Calculated properties

oxygen-vacancy–fluorine complex near the interface of an amorphous HfO₂ film on amorphous Al₂O₃, within non-crystalline HfO₂, 0.9 Å from interface no. 1; r²SCAN (remark: one site in one model; a nearby site is lower; a lower state of another sort isn't counted; not checked against measurements); binding energy (positive if bound) relative to a free F atom (charge +1 before and after): 7.40 eV
N replacing O, plus added F, near the interface of an amorphous SiO₂ layer on amorphous InGaZnO₄, within non-crystalline InGaZnO₄, 6.5 Å from interface no. 1; HSE06 (remark: one site in one model; includes a wider rearrangement of the stack; a lower state of another sort isn't counted; an unsure charge correction; not checked against measurements); binding energy (positive if bound) relative to a free F atom (charge +5 before and after): 0.20 eV; binding energy (positive if bound) relative to a free F atom (Fermi level at mid-gap of amorphous InGaZnO4): 2.81 eV
SiO₂/Si₀.₅Ge₀.₅(001) strained to Si, Si dangling bond (backed by two Si and one Ge, a model of the Pb1 centre) with added F near the interface, depth in Si₀.₅Ge₀.₅ = 1.0 Å, relative to interface 1; HISS (remark: one site in one model; the site was built around H, so may be tight; a lower structure may be missing; not checked against measurements); binding energy (positive if bound) relative to a free F atom (charge 0 before and after): 5.46 eV; binding energy (positive if bound) relative to a free F atom (Fermi level at the VBM of Si0.5Ge0.5): 5.46 eV; binding energy (positive if bound) relative to a free F atom (Fermi level at mid-gap of Si0.5Ge0.5): 5.46 eV; binding energy (positive if bound) relative to a free F atom (Fermi level at the CBM of Si0.5Ge0.5): 5.29 eV
N vacancy with added F near the interface of Si₃N₄ on the polar faces of GaN, 1.4 Å inside GaN from interface 1, Si₃N₄/GaN on the (0001) Ga face; r²SCAN (remark: one site in one model; not checked against measurements); binding energy (positive if bound) relative to a free F atom (charge +2 before and after): 6.41 eV; binding energy (positive if bound) relative to a free F atom (charge +1 before and after): 3.94 eV; binding energy (positive if bound) relative to a free F atom (charge 0 before and after): 4.56 eV; binding energy (positive if bound) relative to a free F atom (Fermi level at the VBM of GaN): 6.27 eV; binding energy (positive if bound) relative to a free F atom (Fermi level at mid-gap of GaN): 5.09 eV; binding energy (positive if bound) relative to a free F atom (Fermi level at the CBM of GaN): 4.56 eV
(V_O + F) near the interface of amorphous SiO₂ with overlying orthorhombic Hf₀.₅Zr₀.₅O₂(100), within non-crystalline SiO₂, 1.9 Å from interface no. 1; r²SCAN (remark: one site in one model; not checked against measurements); binding energy (positive if bound) relative to a free F atom (charge +1 before and after): 6.50 eV; binding energy (positive if bound) relative to a free F atom (charge 0 before and after): 3.20 eV; binding energy (positive if bound) relative to a free F atom (Fermi level at mid-gap of orthorhombic Hf0.5Zr0.5O2): 4.61 eV; binding energy (positive if bound) relative to a free F atom (Fermi level at the CBM of orthorhombic Hf0.5Zr0.5O2): 6.29 eV
(V_O + F) near the interface of amorphous SiO₂ with overlying monoclinic HfO₂(001), within non-crystalline SiO₂, 6.2 Å from interface no. 1; HSE06 (remark: one site in one model; includes a wider rearrangement of the stack; not checked against measurements); binding energy (positive if bound) relative to a free F atom (Fermi level at the VBM of monoclinic HfO2): 0.47 eV; binding energy (positive if bound) relative to a free F atom (Fermi level at mid-gap of monoclinic HfO2): 3.31 eV